Simulation summary

Formula  Functional  Remark  Result
a-ZnO-Ga2O3-WO3-In2O3 (22.2 mol% WO3, 21.6 mol% Ga2O3 and 9.2 mol% In2O3, balance ZnO)  r2SCAN+rVV10  a learned potential made the glass  density 5.86 g/cm³
a-Hf0.8Si0.15Al0.05O1.975  r2SCAN+rVV10  a learned potential made the glass  density 8.164 g/cm³; Young's modulus 133.150 GPa; mean coordination of the cations 5.907; mean bond length 2.043 Å; formation energy -3.574 eV/atom
amorphous Ge21P9Se70  r2SCAN+rVV10  a learned potential made the glass  density 4.00 g/cm³
amorphous Ge49Ga19Se32  r2SCAN+rVV10  a learned potential made the glass  density 5.004 g/cm³; Young's modulus 60.059 GPa; mean coordination 3.563; mean bond length 2.475 Å; formation energy -0.148 eV/atom
amorphous Al46Zr38Hf16 oxide  r2SCAN+rVV10  a learned potential made the glass  density 5.41 g/cm³
a-Zn0.78In0.14Sn0.08O1.15  r2SCAN+rVV10  a learned potential made the glass  density 5.90 g/cm³
a-Ge49Se40Te11  r2SCAN+rVV10  a learned potential made the glass  density 4.953 g/cm³; Young's modulus 29.606 GPa; mean coordination 2.993; mean bond length 2.533 Å; formation energy -0.083 eV/atom
a-As17Ge14Se69  r2SCAN+rVV10  a learned potential made the glass  density 4.254 g/cm³; Young's modulus 13.638 GPa; mean coordination 2.450; mean bond length 2.397 Å; formation energy -0.099 eV/atom
amorphous Si16As5Te56Se23  r2SCAN+rVV10  a learned potential made the glass  density 4.745 g/cm³; Young's modulus 16.274 GPa; mean coordination 2.483; mean bond length 2.565 Å; formation energy -0.060 eV/atom
amorphous Al47Si33Hf20 oxide  r2SCAN+rVV10  a learned potential made the glass  density 4.29 g/cm³
amorphous Si77Y17La6 oxide  r2SCAN+rVV10  a learned potential made the glass  density 3.002 g/cm³; Young's modulus 60.171 GPa; mean coordination of the cations 4.443; mean bond length 1.846 Å; formation energy -3.152 eV/atom
a-Ag11S39Sb33Te17  r2SCAN+rVV10  a learned potential made the glass  density 5.07 g/cm³
amorphous Si83Sc9Ti8 oxynitride with 9% N  a learned potential  -  density 2.430 g/cm³; number density 69.107 atoms/nm³; mean coordination of the cations 4.133
a-Hf0.54Si0.46OxNy (N/(N+O) = 0.5)  r2SCAN+rVV10  a learned potential made the glass  density 6.97 g/cm³
a-ZrO2-SiO2-La2O3 (32.6 mol% SiO2 and 5.3 mol% La2O3, balance ZrO2)  r2SCAN+rVV10  a learned potential made the glass  density 4.664 g/cm³; Young's modulus 107.618 GPa; mean coordination of the cations 5.759; mean bond length 2.076 Å; formation energy -3.444 eV/atom
a-As32Sn7Te61  r2SCAN+rVV10  a learned potential made the glass  density 5.575 g/cm³; Young's modulus 20.743 GPa; mean coordination 2.597; mean bond length 2.741 Å; formation energy 0.076 eV/atom